monoclinic Al3Mn2Si2 in Cm, monoclinic, neutral native Si interstitial, 35-atom host supercell, chemical potentials taken from the elemental phases by DFT-r2SCAN (remark: doubtful: a label or description may not fit the structure that was computed) → formation enthalpy 0.2 eV
tetragonal SnHfO4 in I41/amd, tetragonal by DFT-r2SCAN → formation energy from the elements -2.6 eV atom⁻¹
orthorhombic Cu5Rh(100) surface in Cmmm, orthorhombic, 7.3 Å slab by HISS → calculated E_g 0.0 eV
monoclinic Co3SiGe in Cm, monoclinic by MACE-MPA-0 (machine-learned potential) → atomic volume 12 Å³ per atom
tetragonal GaZn2Ti3(110) surface in P4/mmm, tetragonal, 7.9 Å slab by DFT-r2SCAN → electronic density of states near the Fermi level (within about 0.2 eV) 1.145 states/eV per atom
monoclinic SiC3O8 in C2, monoclinic by WC → conduction-band effective mass 1.71 mₑ
orthorhombic Fe2NbZrAsP in Pmn21, orthorhombic by HSE03 (remark: doubtful: it includes the strain energy of another functional's geometry) → ΔE_mix vs. Pmn21 ZrNbFe2P2 and Pmn21 ZrNbFe2As2 10.78 meV per atom
rhombohedral Ca4N2BrI(11-20) surface in R-3m, rhombohedral, 7.4 Å slab by rev-vdW-DF2 → IP 3.6 eV
orthorhombic SnPd2Ca(100) surface in Pna21, orthorhombic, 7.5 Å slab by DFT-PBEsol → vacuum work function 3.4 eV
trigonal In2Au in P31m, trigonal, Pd on the Au site (site 1 of 2), 1 out of 9 by DFT-r2SCAN → ΔE_sub -0.6 eV
trigonal PdCs2TeO6 in P-3m1, trigonal, neutral interstitial Kr, 30-atom host supercell, chemical potentials taken from the elemental phases by PET-OMat-S (machine-learned potential) → formation enthalpy 2.0 eV
Mo5Si3 in C2/c, Mg substituting for Mo (15-fold site), 1 in 20 by DFT-PBEsol → electronic density of states near the Fermi level (within about 0.4 eV) 0.617 states/eV per atom
rhombohedral Sn2In3AgS8 in R3m, rhombohedral, Bi on the Sn site (6-fold site), 1 out of 4 by optB88-vdW (remark: doubtful: it includes the strain energy of another functional's geometry) → ΔE_sub -0.2 eV
tetragonal CuPt4Co3(110) surface in P4/mmm, tetragonal, 3.8 Å slab by DFT-HSE06 (remark: doubtful: it includes the strain energy of another functional's geometry) → surface energy 1.9 J/m²
cubic Ga2Mg6N(111) surface in Fm-3m, cubic, 9.9 Å slab by DFT-PBEsol → surface energy 0.8 J/m²
Ga2Al3AsSb4 in P1, P substituting for Sb (site 2 of 4), 1 in 12 by DFT-r2SCAN → cell length a 4.256 Å, unit cell dimension b 6.003 Å, lattice parameter c 11.26 Å, ⟨d⟩ from the doped site to its 4 NNs 2.427 Å, volumetric strain based on volume per atom -2.388 %